Calculated properties

* PbGe3Si (space group Imm2, orthorhombic), -1.5% uniaxial strain along [010]: mBEEF computed VBM–CBM gap 0.0 eV
* SrCuBiTe3 (space group P21/m), on the lattice of BaCuBiTe3: SCAN0 computed direct band gap 1.957 eV
* NiPt2Fe (space group P4/mmm, tetragonal): PBEsol formation enthalpy -0.2 eV per atom
* CdRbClBr2 (space group P21/m, monoclinic), +1.5% biaxial strain in the (001) plane, other dimensions held: TASK computed direct band gap 4.895 eV
* Ag3NaSiSe4 (space group P-43m, cubic): MS1 hole effective mass (harmonic mean over directions) 0.651 m₀
* HgCd2SSe2 (space group P3m1): PBEsol near-Fermi-level density of states (DOS, window half-width ≈ 0.2 eV) 0.385 states/eV per atom
* ZnCsAs (space group C2/m, monoclinic): r2SCAN lowest zone-center optical phonon frequency (negative if imaginary) 32.92 cm⁻¹, orientationally averaged electronic relative permittivity ε_r,∞ 6.301, mean long-wavelength refractive index 2.510
* Ni3W (space group Pm-3n, cubic): PET-OMat-S (machine-learned potential) lowest zone-center optical phonon frequency (negative if imaginary) 99.77 cm⁻¹